{"formula": "ordered FeSe₁.₅S₀.₅", "sg": "Pm", "case": "(100) surface, outermost layer Se, subsurface Fe, from the bulk band edges", "xc": "HSE06", "ionisation energy [eV]": 6.27}
{"formula": "MgHg4Te5", "sg": "I-4m2", "case": "(001) surface, ending in half a plane of Hg over Te, Hg, Te and Mg, from the bulk band edges", "xc": "r2SCAN+rVV10", "ionisation energy [eV]": 4.98}
{"formula": "silver zirconium telluride (Ag₂ZrTe₃)", "sg": "C2/m", "case": "(100) surface, outermost layer Ag, subsurface Te, from the bulk band edges", "xc": "HSE06", "ionisation energy [eV]": 4.86}
{"formula": "ordered Mg₀.₇₅Zn₀.₂₅O", "sg": "Pm3̄m", "case": "(310) surface, outermost layer Mg₂O₂, subsurface MgZnO₂, from the bulk band edges", "xc": "r2SCAN", "ionisation energy [eV]": 4.48}